Simulation summary

At the RPBE//r²SCAN+rVV10 level, the reaction Al(CH3)3(g) → Al(CH3)2* + CH3* (dissociative adsorption; Al(CH3)2 goes to the Ga atom and CH3 to the As atom) at two top atoms that surface each other across a trough (bare Ga and bare As) on clean GaAs(110) (1.35 nm² cell) (remark: not checked against measurements) shows an adsorption energy before reaction (negative if bound) of 0.01 eV and a ΔE_rxn from the separated reactants to the product of 0.96 eV.

At the HSE06 on r²SCAN+rVV10 geometries level, a free-standing (100) film of 6 cation layers cut from monoclinic (P21/c) HfO2 (with 1 × (3 O replaced by 2 N) on each face per 27 Å² cell) (remark: not checked against measurements; the k-mesh can miss a band edge) shows an EEA from the bulk CB edge on the high-vacuum-level side of the film of 1.03 eV and an electron affinity χ of the lower-E_vac face, referenced to the bulk conduction band minimum of 0.91 eV.

At the r²SCAN on r²SCAN+rVV10 geometries level, a surface Ti atom (bonded to 8 Si, and to Cl and Ta of the adsorbate; level with the adsorbate-free surface's top heavy atom; one of 2 alike) beside reacted TaCl5 (split into Cl4Ta (on Si and Ti) and Cl (on Ti)) on clean (001)-oriented C54 TiSi₂ surface (0.64 nm⁻² coverage) (remark: the thin slab distorts; the surface is metastable, as it has a lower form; other products may be lower) shows a ground-state Bader charge of Ti of 1.33 e and a Ti Bader charge (core-hole state, incl. hole charge) of 0.93 e.

According to a collision-limit estimate on PBE0-D3(BJ), the gas-phase reaction GaCl2(OPh) → GaCl2 + OPh (remark: not checked against measurements) has a log10 k∞ (s⁻¹), upper bound, 200 °C of -10.8, a log10 k∞ (s⁻¹), upper bound, 300 °C of -5.5 and a log10 k∞ (s⁻¹), upper bound, 400 °C of -1.8.

At the binary-encounter-Bethe (BEB) theory on Hartree-Fock orbitals with an ωB97M-V threshold level, gaseous GaMe(hfac) (name: (hexafluoroacetylacetonato)(methyl)gallium) (remark: not checked against measurements) shows a total electron-impact ionization cross section at 50 eV of 16.4 Å², a total electron-impact ionization cross section at 70 eV of 19.2 Å², a total electron-impact ionization cross section at 100 eV of 20.4 Å², a total electron-impact ionization cross section at 200 eV of 18.3 Å², a total electron-impact ionization cross section at 500 eV of 12.0 Å² and a total electron-impact ionization cross section at 1000 eV of 7.64 Å².

At the r²SCAN+rVV10 level, wurtzite AlN alloyed with Zn and Ge at 25% and 25% of the cation sites, respectively (fully relaxed, single Al₂₄Zn₁₂Ge₁₂N₄₈ SQS) shows a mean Bader charge on Al atoms of 2.50 e, a mean Bader charge on Zn atoms of 1.12 e, a mean Bader charge on Ge atoms of 2.07 e and a mean Bader charge on N atoms of -2.05 e.

At the ωB97X-D3(BJ) level, the gas-phase protolysis MoOF4 + CH3OH → MoO(CH3O)F3 + HF shows a Mo–F bond distance (reacting bond, first reactant) of 1.84 Å, a Mayer bond index for the Mo-F bond that reacts in the first reactant of 0.90, a Hirshfeld partial charge on the Mo atom of the first reactant of 1.13 e, a separation between the H and O atoms of the second reactant's reacting bond of 0.96 Å and a Mayer bond order of the reacting H-O bond in the second reactant of 0.98.

According to LDA on PBEsol geometries, amorphous Ta₄₅Al₃₀C₂₅ (a-Ta₄₅Al₃₀C₂₅) (liquid-quenched) (remark: some light atoms bonded to each other; a learned potential made the glass) has a N(EF) of 0.43 states/(eV atom).

At the B3LYP-D4/C-PCM with no outer waters level, [CoF₅(H₂O)]2- (solvent: water) (singlet octahedral complex) (remark: a species may have a lower form) shows a length of the O–H bond to the most positive H atom of 0.974 Å, a vibrational zero-point energy of 92.7 kJ mol⁻¹ and a coordination number of Co of 6.

According to LC-ωPBE-D3(BJ)/SMD//B3LYP-D4, the aqueous Si(OSiH₃)₃-OH + H₂SO₄ reaction (Si–O cleavage, SiO₂ cluster model) (microsolvated by 3 additional H2O, c(preassociated etchant) = 1 mol/L, associative path) (remark: this method missed its lab check; the change with temperature is unreliable) has a lg(k/s⁻¹) per bond from Eyring theory at 80 °C and c(preassociated etchant) = 1 mol/L of 0.1 and a lg(k/s⁻¹) per bond from Eyring theory at 160 °C and c(preassociated etchant) = 1 mol/L of 0.5.

At the harmonic transition-state theory on RPBE//rev-vdW-DF2 level, the reaction CH3OH* → CH3* + OH* on N/Ti-terminated TiN(100) shows a log10 of the rate constant of the forward reaction in s⁻¹ at 200 °C of 3.1, a log10 of the rate constant of the forward reaction in s⁻¹ at 300 °C of 5.1, a log10 of the rate constant of the forward reaction in s⁻¹ at 400 °C of 6.5, a log10 of the reverse reaction rate per site in s⁻¹ at unit coverages and 300 °C of -5.2 and a log10 of the reactive sticking coefficient at 300 °C of -10.5.

At the RPBE on r²SCAN+rVV10 geometries level, one Sc atom on free-standing pristine hexagonal bilayer SiO2 (remark: not checked against measurements; assumes that the spin changes freely) shows a through-sheet diffusion barrier from where the atom lands of 1.17 eV.

At the rev-vdW-DF2//r²SCAN+rVV10 level, the removal of one surface atom as ZnCl2(g) on rearranged OH-terminated amorphous InGaZnO₄ with 3.4 OH/nm² replaced by Cl (simulation cell with a 1.16 nm² cross-section parallel to the surface) (remark: not checked against measurements; a rebuilt layer, which a real surface needn't reach; an upper bound; one patch of a glass that a learned potential made) shows a removal energy of the most easily removed site found, with surface species providing any ligands of 3.49 eV.

According to PBEsol ΔSCF on r²SCAN+rVV10 geometries, a surface Ni atom (bonded to 5 Si, and to Mg of the adsorbate; 0.1 Å below the adsorbate-free surface's top heavy atom) beside intact adsorbed MgCp2 on clean (010) face of orthorhombic NiSi (Pnma, shortest axis b) (0.89 nm⁻² coverage) (remark: its lab check passed, but had no case like this; the thin slab distorts; the surface is metastable, as it has a lower form; partly dissociated, with a bond stretched by over 18%; its calibration, in a metal, may not carry over; at best metastable, as a reacted form is lower) has a Ni 2p3/2 binding energy (referenced to the Fermi level, calibrated to one measured line) of 853.12 eV.

At the PBE0-D3(BJ)//ωB97X-D3(BJ) level, gaseous RuO(N(CH3)2)F3 shows a triplet energy relative to the singlet state of 32.0 kJ mol⁻¹.

At the a collision-limit estimate on ωB97M-V//PBE0-D3(BJ) level, the gas-phase reaction HfBr3 → HfBr2 + Br (remark: not checked against measurements; spin-contaminated) shows a log10 k∞ (s⁻¹), upper bound, 200 °C of -29.4, a log10 k∞ (s⁻¹), upper bound, 300 °C of -21.5 and a log10 k∞ (s⁻¹), upper bound, 400 °C of -15.9.

At the rev-vdW-DF2 level, the band of the antisymmetric N-H stretch of weakly hydrogen-bonded NH2 bonded to Si (one mode per cell) at the reacting site after the step N-H* + HfCp(NMe2)3 → N-Hf(C5H5)(NMe2)2* + HNMe2 on β-Si₃N₄(0001) surface terminated with 6.0 NH₂ and 6.0 NH per nm² (cell covering 1.5 square nanometres) (remark: the product may have lower forms) shows a d_avg of the bonds involved in the stretching mode of 1.021 Å.

According to ωB97M-V//ωB97X-D3(BJ), the gas-phase unimolecular decomposition of the SiCl(OH)₃ cation to the SiCl(OH)₂ cation and neutral OH (remark: not checked against measurements) has a ΔE of dissociation at 0 K of 1.84 eV.

At the detailed balance with unit sticking on rev-vdW-DF2 level, HF adsorbed on Si-terminated Mo3Si(110) (remark: this method missed its lab check on binding energies) shows a log10 of the thermal desorption rate constant k_des in s⁻¹ at 200 °C of 11.7, a log10 of the thermal desorption rate constant k_des in s⁻¹ at 300 °C of 12.1 and a log10 of the thermal desorption rate constant k_des in s⁻¹ at 400 °C of 12.3.

According to RPBE on rescaled r²SCAN geometries, one H atom captured by the Ni monovacancy in Ni₂Si (Pnma) (lowest-energy Ni site) (remark: not checked against measurements; includes the vacancy's move to another kind of site) has a log₁₀(N_vac/N_host) for a trapped H fraction of 0.5 at T = 100 °C of -4.9, a log₁₀(N_vac/N_host) for a trapped H fraction of 0.5 at T = 400 °C of -3.0 and a log₁₀(N_vac/N_host) for a trapped H fraction of 0.5 at T = 800 °C of -2.1.

At the B3LYP-D4/C-PCM level, the second intermediate in the aqueous oxidation of the Ga-P bond of Ga(OH)2(H2O)-PH2 (a cluster model of GaP) by Cl2 (3 further explicit waters, etchant at 1 mol/L, multistep oxidation; at this point: with the bond whole and no new group other than water on the metal after the oxidant has split) shows a length of the Ga–P bond to the leaving group of 2.430 Å.

At the DLPNO-CCSD(T)/CBS//B3LYP-D4 plus ωB97M-V/SMD solvation level, the Si-N cleavage reaction in silicon nitride wet etching by aqueous HF₂⁻ (model cluster Si(NH₂)₂F-NHSiH₃) (1 further explicit water, etchant at 1 mol/L, associative path) (remark: this method missed its lab check; probably overstates the barrier, as another protonated group would leave first; with so few waters the separated reactants lie too high, so the etchant seems too reactive; ωB97M-V's Si-N barriers are far below those from measured etch rates) shows a free energy of activation ΔG_act (25 °C, max. rise from reactants or any prior minimum) of 51.2 kJ mol⁻¹ and a base-10 logarithm of the per-bond Eyring rate in s⁻¹ at 25 °C and an etchant concentration of 1 mol L⁻¹ of 3.8.

At the r²SCAN-D4//ωB97X-D3(BJ) level, the gas-phase dissociative electron attachment e⁻ + AlMe2(nPr) → AlMe2⁻ + nPr (remark: not checked against measurements) shows a thermodynamic threshold energy at 0 K of 2.30 eV.

According to transition-state theory on optB88-vdW//r²SCAN+rVV10, the reaction Hf(NMe2)4 → C8H23HfN4* + H* (by C-H scission; Hf(NMe2)4 = tetrakis(dimethylamido)hafnium) at a full inhibitor layer of hexamethyldisilazane (bound by SiMe3(NHSiMe3) → Si2C6H18N* + ½ H2; 2.0 per nm²) on clean (110) facet of W (10 Pa gas pressure, 1.48 nm² cell) (remark: not checked against measurements; an unconfirmed saddle; the inhibitors move aside, over an unknown barrier; with estimated vibrations) has a lg(k/s⁻¹) for the reaction starting from the adsorbed state, 250 °C of -1.4.